gas-phase reaction NiCl2(NH2Me) → NiCl2 + MeNH2 by CCSD(T)//PBE0-D3(BJ) (remark: the program warned about an electronic state) -> BDE_298 137.7 kJ/mol
MoSi2 in I4/mmm, cleavage through a sheet of S on Si sites in the (001) plane, C11b structure, 2.44 S per nm² or 1 per 4 primitive cells of the plane, neutral cell, cut between atomic planes 1.33 Å apart, with Si outermost on both sides by r²SCAN -> rigid decohesion energy at an opening of 0.25 Å 0.353 J/m^2, rigid decohesion energy at an opening of 0.45 Å 0.903 J/m^2, rigid decohesion energy at an opening of 0.52 Å 1.113 J/m^2, rigid decohesion energy at an opening of 0.65 Å 1.500 J/m^2, rigid decohesion energy at an opening of 0.9 Å 2.172 J/m^2, rigid decohesion energy at an opening of 1.4 Å 3.133 J/m^2
O interstitial at SiO<sub>2</sub>/4H-SiC interfaces on the two polar faces, 0.7 Å into the amorphous SiO2 from interface 1, the Si face, (0001), of 4H-SiC against SiO2, bonded to 1 C + 1 Si at charge +2, bonded to 1 Si at charge -2, Fermi level at the VBM of 4H-SiC, against O2 molecules by r²SCAN (remark: one site in one model; not checked against measurements) -> E<sub>f</sub> (q = +2) -3.91 eV, E<sub>f</sub> (q = +1) -3.73 eV, E<sub>f</sub> (q = 0) -3.58 eV, E<sub>f</sub> (q = -1) -0.40 eV, E<sub>f</sub> (q = -2) 2.48 eV
A-type La<sub>2</sub>O<sub>3</sub>, Sb<sub>La</sub>, spin state with total moment 0 μB for defect charge 0 and 1 μB for defect charge -1 by HISS (remark: one charge is never the lowest (negative U); the host also self-traps holes; from an extrapolated curve; such barriers missed their lab check, and real ones can be far lower) -> Marcus hole-capture barrier, q = -1 1.13 eV
B1 MgO, Re<sub>Mg</sub>, charge state +2, 3 unpaired electrons, free-carrier scattering neglected, defect concentration 1 × 10²⁰ cm⁻³ by r²SCAN + T-matrix and Boltzmann transport (remark: this method missed its lab check on dopants that give free carriers; the defect's scattering is probably a little low; leaves out scattering by the defect's spin or reorientation) -> phonon thermal conductivity k<sub>ph</sub> at room temperature for a Casimir length of 20 nm 15.8 W/m-K, phonon thermal conductivity k<sub>ph</sub> at room temperature for a Casimir length of 100 nm 23.4 W/m-K, phonon thermal conductivity k<sub>ph</sub> at room temperature for a Casimir length of 1000 nm 29.5 W/m-K
Ta in Im-3m, solute Cr atoms by PBEsol on r²SCAN geometries (remark: the same calculation in r2SCAN missed its lab check) -> Q<sub>int</sub> (equilibrium, from the most stable site) 3.62 eV
adsorbate-free Al(100), one impact of a neutral 25 eV Ar atom, normal incidence, impact line 1.06 Å from one top Al atom and 1.96 Å from another top Al atom, slab at 0 K by r²SCAN+rVV10 on r²SCAN geometries (remark: not checked against measurements; one trajectory, not a mean) -> total-energy difference, final state (relaxed slab, departed species at rest) minus initial state (undisturbed slab, free projectile) 1.09 eV
Si(110) with a full monolayer of H, one bound to each top Si atom, F atom (in C5H3F6O2; bonded to C; one of 6 alike) of reacted hexafluoroacetylacetone (enol) (turned into C5H3F6O2 (with H from the slab, on Si)), coverage 0.80 × 10¹⁴ cm⁻² by HSE06 ΔSCF on r²SCAN+rVV10 geometries (remark: not checked against measurements; other products may be lower) -> core-level F 1s binding-energy shift relative to F bonded to C in gaseous Hhfac, a mean over 6 such atoms -1.51 eV
heavily tin-doped InN (P63mc, 6.25% of the indium replaced, 2.0×10²¹ dopant atoms/cm³), neutral dopants in a periodic supercell, undoped r2SCAN lattice parameters by r²SCAN (remark: not checked against measurements) -> SOC-induced change in E<sub>F</sub> − E<sub>CBM</sub> (undoped host, rigid-band approximation, same electron concentration) -0.002 eV
Ir(hfac)(CO)<sub>2</sub>* → Ir(CF<sub>3</sub>C(O)CC(CF<sub>3</sub>)O)(CO)<sub>2</sub>* + H* on Ir(111) with 23.0 B atoms nm⁻² preadsorbed, 1.61 nm² cell, hfac: hexafluoroacetylacetonate by rev-vdW-DF2 (remark: this method missed its lab check on clean surfaces' barriers; the layer has a lower arrangement that the search missed; the surface itself rearranges; the layer rearranges into a higher form than its reference, and a lower one may exist; the search may have missed a lower arrangement of the layer) -> energy of the activated complex relative to the reactant in the gas phase -1.77 eV, ΔE<sub>a</sub>,app (covered − clean), with gas-phase reference states 0.02 eV
Hf1 O4 Zr1 in Pc, Y<sub>Zr</sub>-Y<sub>Zr</sub>, alloy with ordered site occupancies, energetically preferred defect structure taken separately for each charge by DD-r²SCAN (remark: the pair may not be bound; its two charges lie on unlike sites or axes; not checked against measurements) -> (0/2-) CTL above the VBM 1.29 eV, pressure coefficient of the energy separation from the VBM up to the (0/-2) level -8 meV/GPa, pressure coefficient of the (0/-2) transition level relative to the conduction band, as depth below the CBM 22 meV/GPa
fluorinated hexagonal (wurtzite) ZnO(10-10) with a surface F density of 11.9 nm⁻², C atom (in C5HF6O2; bonded to H and 2 C) of reacted hexafluoroacetylacetone (enol) (split into C5HF6O2 (on Zn) and H (on O)), coverage 0.75 × 10¹⁴ cm⁻² by r²SCAN+rVV10 (remark: the surface is metastable, as it has a lower form; other products may be lower) -> length of the C–H bond 1.08 Å, lower end of the C–C bond-length range 1.39 Å, d<sub>max</sub>(C–C) 1.40 Å, height above the topmost non-hydrogen atom of the adsorbate-free surface 1.3 Å
Hf<sub>2</sub>Si<sub>2</sub>O<sub>5</sub>N<sub>2</sub> with an amorphous structure, reaction Hf-O + H2 → Hf-H + H-O of one molecule with one Hf-O bond, transition state at one 2.21 Å bond chosen for its low TS energy, attacked Hf coordinated by 6 O, leaving O by 3 Hf at 99° and 137° to that bond by r²SCAN+rVV10 (remark: a learned potential made the glass; other bonds change too; the attacked bond doesn't fully break; a higher saddle may lie on the way) -> imag. freq. (rest of host fixed) 679 1/cm, distance between the attacked Hf and the leaving O 2.76 Å, distance between the attacked Hf and the attacking H of the molecule 1.97 Å, H(attacking)–H(transferred) distance 1.01 Å, internuclear distance r from the migrating H to the leaving-group O 1.24 Å
gas-phase dissociative ionization e⁻ + BMe2(tBu) → BMe2⁺ + tBu + 2 e⁻ by CCSD(T)//ωB97X-D3(BJ) (remark: not checked against measurements) -> thermochemical onset at 0 K 10.11 eV
the gas-phase oxidative addition Rh(hfac)(CO)2 + CH3CH2I → Rh(C2H5)(hfac)I(CO)2, hfac: hexafluoroacetylacetonate by transition-state theory with Eckart tunneling on ωB97M-V//ωB97X-D3(BJ) (remark: this method missed its lab check on rates; may be far slower at low pressure; backside and radical paths weren't searched) -> log10 k at 100 °C (high-pressure limit, k in cm³ molecule⁻¹ s⁻¹) -34.6, log10 k at 200 °C (high-pressure limit, k in cm³ molecule⁻¹ s⁻¹) -30.5, log10 k at 300 °C (high-pressure limit, k in cm³ molecule⁻¹ s⁻¹) -27.8, log10 k at 400 °C (high-pressure limit, k in cm³ molecule⁻¹ s⁻¹) -25.9
aqueous cleavage of the Si-H bond of SiH(NH2)2-H (a cluster model of hydrogen-rich nitride or polysilazane) by water, model with 3 extra explicit waters, reacting associatively in pure water by DLPNO-CCSD(T)/CBS//B3LYP-D4 plus ωB97M-V/SMD solvation (remark: this method missed its lab check) -> Gibbs energy of the fourth transition state relative to the separated reactants (Si-O forms and 2 H transfers, 25 °C) 47.8 kJ/mol, ΔG(INT4) vs. separated reactants (adduct, 25 °C) -27.5 kJ/mol, Gibbs free energy at 25 °C of the fifth transition structure (breaking Si–H bond) referenced to the infinitely separated reactants 45.4 kJ/mol, Gibbs energy of the fifth intermediate relative to the separated reactants (with the bond broken and a new group on the center, 25 °C) 10.3 kJ/mol, G(TS6) − G(separated reactants), H transfer, 25 °C 12.7 kJ/mol, ΔG(separated reactants → product complex) at 25 °C -99.4 kJ/mol
clean amorphous HfO<sub>2</sub> after addition of HBr at 10.0 nm⁻², recoil ejection of H3O from the surface, single trajectory, 6.074 eV kick to the whole H<sub>3</sub>O along the outward normal, not covalently bound, O 1.36 Å below the topmost atom, 1.19 nm² surface cell at 0 K by r²SCAN molecular dynamics (remark: a learned potential made the glass) -> normal component of the H<sub>3</sub>O kinetic energy after 49.96 fs 3.65 eV, normal component of the H<sub>3</sub>O kinetic energy after 58.13 fs 3.25 eV, normal component of the H<sub>3</sub>O kinetic energy after 67.2 fs 2.88 eV, normal component of the H<sub>3</sub>O kinetic energy after 76.55 fs 2.56 eV
NiAl(110)/wz-AlN(0001)/NiAl(110) stack in short circuit, 8 cation planes thick, CsCl-type NiAl strained to fit the film, abrupt single-domain model, polarized from bottom to top, with one N moved from the film's outermost layer into the electrode at the bottom interface, one per 42 Å², neutral cell, planes counted from the interface that the polarization points away from by r²SCAN+rVV10 (remark: not checked against measurements; the electrode is strained by up to 6.0%; an electrode reconstructed) -> layer-resolved density of states at E<sub>F</sub> for cation layer 1 0.0074 per eV per cation, layer-resolved density of states at E<sub>F</sub> for cation layer 2 0.00070 per eV per cation, layer-resolved density of states at E<sub>F</sub> for cation layer 3 7.3e-05 per eV per cation, layer-resolved density of states at E<sub>F</sub> for cation layer 4 1e-05 per eV per cation, layer-resolved density of states at E<sub>F</sub> for cation layer 5 5.1e-05 per eV per cation, layer-resolved density of states at E<sub>F</sub> for cation layer 6 0.00029 per eV per cation
P21/c-phase Hf<sub>0.5</sub>Zr<sub>0.5</sub>O<sub>2</sub> with 3.12% of the cation sites taken by La and 1.56% of the anion sites taken by H, zero external stress, random alloy modelled by one Zr<sub>16</sub>Hf<sub>15</sub>LaO<sub>63</sub>H SQS by LDA (remark: not checked against measurements) -> ε<sub>∞</sub> (mean) 5.16
Zn–hfac bond scission in Zn(hfac)* on copper(111), leaving Zn* and hfac*, hfac: hexafluoroacetylacetonate by harmonic transition-state theory on rev-vdW-DF2 (remark: this method missed its lab check on barriers; only an estimate, as no saddle converged) -> log10 k<sub>fwd</sub> (s⁻¹) at 200 °C 1.6, log10 k<sub>fwd</sub> (s⁻¹) at 300 °C 3.5, log10 k<sub>fwd</sub> (s⁻¹) at 400 °C 4.9, log10 of the reverse rate constant in s⁻¹ at 300 °C, per site at unit coverages 9.8
alpha-Al<sub>2</sub>O<sub>3</sub> in R-3c, Ta<sub>Al</sub>, neutral charge state, spin magnetic moment 2 μ<sub>B</sub> by PBEsol (remark: sensitive to a small gap between the defect's levels) -> Ta–O bond-stretching force constant (2 nearest O neighbours) 14.2 eV/Å², k<sub>stretch</sub>(Ta–O) for the 3rd nearest O 12.5 eV/Å², Ta–O stretching force constant for the 4th nearest O atom 8.6 eV/Å², Ta–O stretching force constant for the 5th nearest O atom 7.4 eV/Å², Ta–O stretching force constant for the 6th nearest O atom 10.0 eV/Å²
a single In adatom at an A step (with a square microfacet) of Pt(111) by PBEsol (remark: the same calculation in r2SCAN+rVV10 missed its lab check on barriers) -> hopping activation energy on the upper side of the step, on the terrace 0.102 eV, step-edge diffusion barrier (hopping along the step's foot) 0.435 eV, step-descent barrier by hopping, from the upper step edge 0.191 eV, excess energy of the hop-down transition state over the terrace-hop transition state 0.077 eV, E<sub>ex</sub> for descent of the step (from the upper edge) 0.674 eV, Schwoebel barrier for exchange at the step edge (descent saddle less terrace saddle) 0.559 eV
Ce-doped antipolar orthorhombic Pbca Hf<sub>0.5</sub>Zr<sub>0.5</sub>O<sub>2</sub> with 12.5% of the cation sites occupied by Ce, polar-phase (111) in-plane lattice, ε<sub>∥</sub> = -2%, this phase in its lowest-energy epitaxial orientation, single quasirandom Hf<sub>14</sub>Zr<sub>14</sub>Ce<sub>4</sub>O<sub>64</sub> supercell by HSE06 on r²SCAN+rVV10 geometries (remark: not checked against measurements) -> highest occupied level relative to that of the polar Pca2_1 film, aligned at the anions -0.12 eV, E<sub>CBM</sub> − E<sub>CBM</sub>(polar Pca21 film), aligned at the anions -0.02 eV
ZB GaAs, Mg<sub>Ga</sub>-O<sub>As</sub>, ground-state structure at each charge state q by HSE06 -> CTL (-1/-2) referenced to the valence band edge, cell volume changed hydrostatically by -1.5% 1.242 eV, (-1/-2) transition level above the valence band maximum under -2% biaxial (001) in-plane strain, for the lowest-energy orientation 1.084 eV, ε(-1/-2) − E<sub>VBM</sub> for the lowest-energy orientation under [110] uniaxial stress at -1% strain 1.179 eV